According to DFT-r2SCAN, an O atom (bonded to 2 Hf at 2.01 to 2.02 Å and 1 Ti at 2.13 Å; 2.9 Å from the defect's centre; 2.1 Å into the monoclinic HfO2(001) from the electrode's outer plane) at interstitial C (0.5 Å outside the electrode's outer plane) in a stack of Ti3AlC(001)/m-HfO2(001)/Ti3AlC(001) stack (remark: one small model of the interface; the stack's own moments are left out) has a Bader charge of O (ground state) of -1.35 e and a gain of electrons on the atom with a core hole (in the bands within about 1 eV of the Fermi level) of -0.01.

At the DFT-PBEsol level, w-ZnS:Cd with Cd at 16.7% of cation sites (stress-free, Zn40Cd8S48 SQS supercell, one configuration) (remark: not checked against measurements) shows an electromechanical coupling kt² of 0.4 %.

At the PBEsol ΔSCF on r2SCAN+rVV10 geometries level, an O atom (in C5CrO5; bonded to C; 2.7 Å above the adsorbate-free surface's top heavy atom; one of 4 alike) of the adsorbed product of the step Cr(CO)6 → Cr(CO)5* + CO on hydroxyl-terminated α-Al2O3(0001) at a bridging OH coverage of 15.3 nm⁻² (adsorbed at a surface density of 0.73 × 10¹⁴ per cm²) (remark: not checked against measurements; the product may have lower forms) shows a core-level O 1s binding-energy shift (relative to O bonded to C in gaseous Cr(CO)6) of -2.14 eV.

According to TASK, a Se vacancy near the interface of a-Al2O3 on single-layer WSe2 (in monolayer WSe2, 1.5 Å from interface 2, coordinated by 3 W) (remark: one site in one model; not converged with the cell's size; the same calculation in HSE06 missed its lab check) has an effective correlation energy U (charge -1) of 0.53 eV.